formula  space group  functional  remark  result
TlYCrCl6  C2  r2SCAN+U+rVV10  -  conduction-band effective mass 7.90 mₑ
BaEu2ZnO5  Pnma  r2SCAN meta-GGA  -  modulus of elasticity in shear 57.2 GPa; elastic modulus (E) 149 GPa; lateral contraction ratio ν 0.30; D_calc 7.48 g/cm3; bulk modulus (K) 125 GPa; universal anisotropy index A^U 0.62
Sn3Bi8  P-1  r2SCAN+rVV10  -  volume per atom 31.6 A^3/atom
Ba3ZrOs2O9  P63/mmc  r2SCAN meta-GGA  -  mean atoms-in-molecules (AIM) basin volume for Ba 21.8 Å3; mean atoms-in-molecules (AIM) basin volume for Zr 10.0 Å3; mean atoms-in-molecules (AIM) basin volume for Os 11.3 Å3; mean atoms-in-molecules (AIM) basin volume for O 12.4 Å3
TiMnGe  P-62m  r2SCAN meta-GGA  -  unscreened plasma frequency 2.18 eV; rms Fermi velocity ⟨v_F²⟩^(1/2) 2.80 ×10⁵ m/s; product of resistivity and mean free path 32.0 ×10⁻¹⁶ Ω m²; lowest free-carrier plasma energy 1.54 eV; maximum plasma energy ħω_p 3.10 eV; product of resistivity and electron mean free path along the most favourable axis 17.6 ×10⁻¹⁶ Ω m²
Sc2Co2Si2C  C2/m  r2SCAN meta-GGA  -  C11 287 GPa; C12 94.1 GPa; C13 77.7 GPa; C22 266 GPa; C23 126 GPa; C33 263 GPa
PbHg2TeO6  R-3  r2SCAN meta-GGA  -  energy spacing of the two uppermost valence bands 0.80 eV
Mg2ScHf3N6  C2/m  r2SCAN meta-GGA  -  NN Hf–N separation 2.20 angstrom; NN Mg–N separation 2.25 angstrom; NN Sc–N separation 2.26 angstrom
Ra2PbF6  Immm  r2SCAN meta-GGA  -  me*[100] 0.63 mₑ; b-axis electron effective mass 0.76 mₑ; electron effective mass along c 7.0 mₑ
LaRh3SnB  Cmcm  r2SCAN meta-GGA  -  La-5d N(EF) per eV per La atom 0.41; La-4f N(EF) per eV per La atom 0.060; Rh-4d N(EF) per eV per Rh atom 0.29; Sn-5s N(EF) per eV per Sn atom 0.018; Sn-5p N(EF) per eV per Sn atom 0.34; B-2p N(EF) per eV per B atom 0.19
C8H18MnN16O6  P-1  r2SCAN+rVV10  -  mean combined spin moment of each Mn atom and the polarization it induces 5 Bohr magnetons
V4SiC2P  P-6m2  r2SCAN meta-GGA  -  modulus of elasticity in shear 130 GPa; elastic modulus (E) 327 GPa; lateral contraction ratio ν 0.26; D_calc 5.35 g/cm3; bulk modulus (K) 224 GPa; universal anisotropy index A^U 0.88
NiPdPtCu  P4mm  r2SCAN meta-GGA  -  d(log moment)/d(log volume) 0.48; bulk modulus (K) 200 GPa
Pd5ZnAl4  P4/mmm  r2SCAN meta-GGA  -  modulus of elasticity in shear 53.1 GPa; elastic modulus (E) 144 GPa; lateral contraction ratio ν 0.36; D_calc 8.28 g/cm3; bulk modulus (K) 168 GPa; universal anisotropy index A^U 2.4
Mg4MnAu5  P4/mmm  r2SCAN meta-GGA  -  max. atomic-sphere spin moment ms 4.23 Bohr magnetons
KAg2Zn2Cl7  R32  r2SCAN+rVV10 shifted to the HSE06 gap  -  photon energy at which the direct absorption coefficient reaches 1 μm⁻¹ 4.64 eV; calculated offset of the absorption onset above the band gap 0.04 eV; photon energy at which the direct absorption coefficient reaches 10 μm⁻¹ 5.79 eV; 589 nm absorption coefficient due to k-conserving transitions 0.00 per μm; limiting efficiency of a 0.5-micrometre-thick solar cell based on the direct absorption spectrum 0.0 %
Th6Cd23  Fm-3m  r2SCAN meta-GGA  -  formation enthalpy -0.16 eV/atom
Pd2Cu7  P-31m  r2SCAN meta-GGA  metallic, and in good metals electrons carry most of the heat  Pugh's ratio B/G 3.05; longitudinal speed of sound 4.95 km s⁻¹; transverse speed of sound 2.36 km s⁻¹; average sound velocity 2.66 km s⁻¹; Debye temperature 343 K; minimum phonon thermal conductivity 1.0 W/mK
Ca5Pt2In  I4/mcm  r2SCAN meta-GGA  -  modulus of elasticity in shear 21.6 GPa; elastic modulus (E) 55.2 GPa; lateral contraction ratio ν 0.28; D_calc 5.28 g/cm3; bulk modulus (K) 41.7 GPa; universal anisotropy index A^U 0.57
K4Cu3MgF12  Cmmm  r2SCAN+U  -  total magnetic moment per atom 0.00 Bohr magnetons per atom
LaRhCuSn2  P4/nmm  r2SCAN meta-GGA  -  ρλ along the worst axis 20.2 ×10⁻¹⁶ Ω m²
NaH2SeI  Pmma  r2SCAN+rVV10  -  electron effective mass along c 0.28 mₑ; b-axis electron effective mass 0.33 mₑ; me*[100] 0.53 mₑ
Y4NpN5  I4/m  r2SCAN meta-GGA  -  total magnetic moment per atom 0.00 Bohr magnetons per atom
Fe3Zn  Cmmm  r2SCAN meta-GGA  -  mean atoms-in-molecules (AIM) basin volume for Fe 12.0 Å3; mean atoms-in-molecules (AIM) basin volume for Zn 12.7 Å3